SnGeSi2O8 (space group P2/m) was studied in SevenNet-0 (machine-learned potential), where its incompressibility equals 243 GPa.
Within PBEsol, Ga2Al3NP4 (space group Cm) (-0.5% biaxial strain in the (100) plane) is found to have a CBM effective mass of 0.47 mₑ.
Within LDA, zirconium titanate (ZrTiO4) (space group I-4m2) (under uniaxial strain of -1.2% in the [110] direction) is found to have a volume per atom of 12.5 A^3/atom.
W6Mo (space group Fmmm) was studied in PET-OMat-S (machine-learned potential), where its incompressibility equals 287 GPa.
In the lab, ZnS0.5Te0.5 (alloy) shows a band gap of 2.36 eV. Within PBE, Zn2STe (space group P3m1) (P3m1-type order, 25% pairs of dissimilar atoms) is found to have a calculated band gap of 0.38 eV.
Within HSE06@PBE, zinc silicon nitride (ZnSiN2) (space group P3m1) (+1.6% axial strain along [1-100] at fixed cross-section) is found to have a calculated direct band gap of 2.092 eV.
Within PBE, tungsten dinitride (WN2) (space group Fd-3m) (under uniaxial strain of +1.5% in the [001] direction) is found to have a strain energy of 1.005 meV/atom and a uniaxial stress (+ tensile, − compressive) of 0.856 GPa.
Within PBE+D3, cubic antiperovskite Na3OCl is found to have a m_h* (harmonic average over directions) of 1.705 mₑ.
Within HSE06, RbLiGe2Cl6 (space group P4/mmm) (at 3 GPa) is found to have a calculated direct band gap of 0.736 eV.
MoCr2Tl12 (space group Cm) was studied in PBE, where its E_f equals 0.32 eV per atom.
SnSi4Ge5 (space group I-4m2) (under uniaxial strain of -0.5% in the [110] direction) was studied in TPSS, where its calculated direct band gap equals 0.218 eV.
Within PBEsol, CdPtH6 (space group R-3) is found to have an E_f of 0.04 eV per atom.
Within WC, trinickel aluminide (Ni3Al) (space group Fm-3m) (at 6 gigapascals) is found to have a volume per atom of 10.8 A^3/atom.
SnSTe (space group P3m1) (at 4 gigapascals) was studied in PBE+D3(BJ), where its density of states N(E) averaged over approximately E_F ± 0.4 eV equals 0.401 states/eV per atom.
Within PBEsol, AgYS2 (space group R-3m) is found to have a Hill-averaged shear modulus G_H of 17.93 GPa, a Young's modulus E in the Hill approximation of 49.94 GPa, an elastic stiffness c11 of 140.7 GPa, an elastic stiffness c12 of 63.56 GPa and an elastic stiffness c13 of 57.50 GPa.
Within HSE06, CSn2N4 (space group Pm) is found to have a calculated direct band gap of 1.007 eV.
Within WC, Hf3Se2S4 (space group P-1) is found to have a calculated band gap of 0.75 eV.
Within HSE06@PBE, CuAu-ordered GaAlN2 is found to have a calculated band gap of 4.18 eV.
V2ReOsO8 (space group P21/m) was studied in PBE+U, where its volume per atom equals 10.9 A^3/atom.
CoNi3GeSi3 (space group Pm) was studied in PBEsol, where its E_f equals -0.54 eV per atom.
ScSbSe2Te (space group R3m) was studied in PBE+D3(BJ), where its m_h* (harmonic average over directions) equals 0.786 mₑ, its Hill-averaged shear modulus G_H equals 22.35 GPa, its Young's modulus E in the Hill approximation equals 55.95 GPa, its elastic stiffness c11 equals 82.71 GPa and its elastic stiffness c12 equals 26.92 GPa.
La2ScAlO6 (space group I4/m) ((001) in-plane biaxial strain of -0.8%) was studied in r2SCAN, where its volume per atom equals 11.9 A^3/atom.
MgZn7O8 (space group Cm) (under uniaxial strain of +2% in the [100] direction) was studied in PBEsol, where its calculated direct band gap equals 0.879 eV.
AgLiTaNbO6 (space group R3) (under uniaxial strain of -1% in the [0001] direction) was studied in PBE, where its cell length a equals 5.445 Å, its c-axis lattice parameter equals 13.92 Å, its ρ equals 6.756 g cm⁻³, its mean distance to the closest neighbouring atom equals 1.982 Å, its shortest center-to-vertex distance in the Li coordination polyhedron equals 2.168 Å and its distance from Li to its farthest first-shell neighbor equals 2.318 Å.